{"formula": "wurtsalt ZrZnN2(11-20) surface", "case": "slab thickness = 4.9 Å", "xc": "DFT (LDA)", "electron affinity χ [eV]": 2.9}
{"formula": "SnAg2RaS4(010) surface", "sg": "I222", "case": "slab thickness = 14.5 Å", "xc": "DFT-r2SCAN", "electron affinity χ [eV]": 4.0}